Computed values

| formula | space group | case | method | DOS near E_F (about ±0.2 eV) [states/eV per atom] |
|---|---|---|---|---|
| Mo₂V₇ | C2/m | (100) slab, thickness t = 17.9 Å | HISS | 0.780 |